Calculated properties

| Compound | Space group | Method | Energy relative to the composition-weighted average of InSbS$_3$ and InBiS$_3$ in their Pnma forms [meV per atom] |
|---|---|---|---|
| In$_2$BiSbS$_6$ | Pmn2$_1$ | SOGGA | 2.056 |